Crystal, Symmetry, Theory, Result
CuCa2N2, I4/mmm, r²SCAN, avg. Bader charge (Ca) 1.46 e; avg. Bader charge (Cu) 0.28 e; avg. Bader charge (N) -1.60 e
VNb3RbCl11, Pnma, r2SCAN+U, electron effective mass for density of states calculations 8.2 m₀; effective conduction band density of states (300 K) 5.9e+20 cm^-3; gap to the next-higher conduction band in the same spin channel 0.00 eV; hole mass 41 m₀; effective hole mass for density of states calculations 8.4 m₀; effective density of states in the valence band at 300 K 6.1e+20 cm^-3
RuMg2Sc, Immm, r²SCAN, abs(C_Q) for Mg 5.92 MHz; highest Mg NQR frequency 1.64 MHz; electric field gradient V_zz at Ru 10.5 ×10²¹ V/m²; asymmetry parameter of the electric field gradient at Ru 0.14; abs(C_Q) for Ru 117 MHz; highest Ru NQR frequency 34.9 MHz
NbTa5Sb2, P-4m2, r²SCAN, mean atomic volume 18.3 Å3/atom